Within ωB97M-V//ωB97X-D3(BJ), the gas-phase dissociation Se(OH)(OEt) → Se(OH) + OEt (remark: not checked against measurements; a structure keeps a stray imaginary mode) is found to have a 0 K bond dissociation energy of 2.35 eV.
Within ωB97M-V//ωB97X-D3(BJ), bond breaking in a free IO molecule to give neutral O and I atoms (remark: not checked against measurements) is found to have a 0 K bond dissociation energy of 2.16 eV.
O atom loss from gaseous NiO(OH) to form Ni(OH) was studied in PBE0-D3(BJ)//ωB97X-D3(BJ) (remark: not checked against measurements), where its 0 K bond dissociation energy equals 3.85 eV.
Cl atom loss from gaseous CuCl(OH₂) to form Cu(OH₂) was studied in PBE0-D3(BJ)//ωB97X-D3(BJ) (remark: not checked against measurements), where its 0 K bond dissociation energy equals 4.60 eV.
Within ωB97M-V//ωB97X-D3(BJ), the gas-phase dissociation AlH(OMe) → Al(OMe) + H (remark: not checked against measurements) is found to have a 0 K bond dissociation energy of 1.28 eV.
the gas-phase dissociation CrO2Me2 → Cr(O)Me2 + O was studied in CCSD(T)//ωB97X-D3(BJ) (remark: not checked against measurements; some of this molecule's thresholds have a large triples correction), where its 0 K bond dissociation energy equals 5.57 eV.
Within ωB97M-V//ωB97X-D3(BJ), the gas-phase dissociation CH2NH2 → CH2=NH + H (parent molecule: aminomethyl radical) (remark: not checked against measurements) is found to have a 0 K bond dissociation energy of 1.62 eV.
the gas-phase dissociation AlH2(NEt2) → AlH2 + NEt2 was studied in B2GP-PLYP-D3(BJ)//ωB97X-D3(BJ) (remark: not checked against measurements), where its 0 K bond dissociation energy equals 4.02 eV.
Within PBE0-D3(BJ)//ωB97X-D3(BJ), the gas-phase dissociation GeCl3(OEt) → GeCl2(OEt) + Cl (remark: not checked against measurements) is found to have a 0 K bond dissociation energy of 3.82 eV.
Within ωB97M-V//ωB97X-D3(BJ), the gas-phase dissociation tBuNHNH2 → NHtBu + NH2 (parent molecule: tert-butylhydrazine) (remark: not checked against measurements) is found to have a 0 K bond dissociation energy of 2.74 eV.
Within r2SCAN-D4//ωB97X-D3(BJ), the gas-phase dissociation AlCl2(hfac) → AlCl(hfac) + Cl (hfac: hexafluoroacetylacetonato) (remark: not checked against measurements) is found to have a 0 K bond dissociation energy of 4.50 eV.
Cl atom loss from gaseous WHCl₃ to form WHCl₂ was studied in PBE0-D3(BJ)//ωB97X-D3(BJ) (remark: not checked against measurements), where its 0 K bond dissociation energy equals 4.28 eV.
Within r2SCAN-D4//ωB97X-D3(BJ), the gas-phase dissociation AlMe(vinyl) → Al(vinyl) + CH3 (remark: not checked against measurements) is found to have a 0 K bond dissociation energy of 1.99 eV.
Within r2SCAN-D4//ωB97X-D3(BJ), the gas-phase dissociation MoCl3(NCMe) → MoCl3 + MeCN (NCMe: acetonitrile) (remark: not checked against measurements) is found to have a 0 K bond dissociation energy of 0.86 eV.
Within ωB97M-V//ωB97X-D3(BJ), the gas-phase dissociation TaF5(OMe2) → TaF4(OMe2) + F (remark: not checked against measurements) is found to have a 0 K bond dissociation energy of 6.28 eV.
Within CCSD(T)//ωB97X-D3(BJ), the reaction Al(NH₃)(g) → Al(g) + NH₃(g) (remark: not checked against measurements; a structure keeps a stray imaginary mode) is found to have a 0 K bond dissociation energy of 0.48 eV.
the gas-phase dissociation P(OMe)3 → P(OMe)2 + OCH3 was studied in CCSD(T)//ωB97X-D3(BJ) (remark: not checked against measurements), where its 0 K bond dissociation energy equals 4.03 eV.
Cl atom loss from gaseous CClBrI to form CBrI was studied in r2SCAN-D4//ωB97X-D3(BJ) (remark: not checked against measurements), where its 0 K bond dissociation energy equals 3.16 eV.
H atom loss from gaseous AlH(AsH₃) to form Al(AsH₃) was studied in B2GP-PLYP-D3(BJ)//ωB97X-D3(BJ) (remark: not checked against measurements; the neutral has a lower form), where its 0 K bond dissociation energy equals 2.92 eV.
the gas-phase dissociation InCl(NEt2) → In(NEt2) + Cl was studied in ωB97M-V//ωB97X-D3(BJ) (remark: not checked against measurements), where its 0 K bond dissociation energy equals 2.47 eV.
Within B2GP-PLYP-D3(BJ)//ωB97X-D3(BJ), the gas-phase dissociation Ru(acac)2(CO)2 → Ru(acac)2(CO) + CO (acac: acetylacetonato) (remark: not checked against measurements) is found to have a 0 K bond dissociation energy of 1.78 eV.
Within r2SCAN-D4//ωB97X-D3(BJ), the gas-phase dissociation Ti(tBu)Cl3 → TiCl3 + tBu (remark: not checked against measurements) is found to have a 0 K bond dissociation energy of 1.98 eV.
Within r2SCAN-D4//ωB97X-D3(BJ), the Ni(CO)(PF₃) + CO dissociation channel of the isolated Ni(CO)₂(PF₃) molecule (remark: not checked against measurements) is found to have a 0 K bond dissociation energy of 1.87 eV.
Within B2GP-PLYP-D3(BJ)//ωB97X-D3(BJ), the gas-phase dissociation GaMe2(dmae) → GaMe(dmae) + CH3 (dmae: 2-dimethylaminoethoxo) (remark: not checked against measurements) is found to have a 0 K bond dissociation energy of 3.27 eV.
the gas-phase dissociation (SiMeCl2)2 → CH3SiCl2SiCl2 + CH3 (parent molecule: 1,1,2,2-tetrachloro-1,2-dimethyldisilane) was studied in r2SCAN-D4//ωB97X-D3(BJ) (remark: not checked against measurements), where its 0 K bond dissociation energy equals 3.51 eV.
Within r2SCAN-D4//ωB97X-D3(BJ), the gas-phase dissociation Si2H5Cl → SiH3SiHCl + H (parent molecule: chlorodisilane) (remark: not checked against measurements) is found to have a 0 K bond dissociation energy of 3.56 eV.
Within r2SCAN-D4//ωB97X-D3(BJ), the reaction Cu(O₂CH)(g) → Cu(g) + O₂CH(g) (remark: not checked against measurements) is found to have a 0 K bond dissociation energy of 3.32 eV.
Within CCSD(T)//ωB97X-D3(BJ), the gas-phase dissociation SiH(NHMe) → Si(NHMe) + H (remark: not checked against measurements) is found to have a 0 K bond dissociation energy of 3.22 eV.
Cl atom loss from gaseous HfClBr to form HfBr was studied in r2SCAN-D4//ωB97X-D3(BJ) (remark: not checked against measurements), where its 0 K bond dissociation energy equals 5.44 eV.
Within PBE0-D3(BJ)//ωB97X-D3(BJ), Br atom loss from gaseous TaCl₂Br₂ to form TaCl₂Br (remark: not checked against measurements; a ground state's spin is unsure) is found to have a 0 K bond dissociation energy of 3.82 eV.
Within r2SCAN-D4//ωB97X-D3(BJ), the gas-phase dissociation AlMe2(StBu) → AlMe(StBu) + CH3 (remark: not checked against measurements) is found to have a 0 K bond dissociation energy of 3.18 eV.
H atom loss from gaseous OsH₂ to form OsH was studied in PBE0-D3(BJ)//ωB97X-D3(BJ) (remark: not checked against measurements), where its 0 K bond dissociation energy equals 2.86 eV.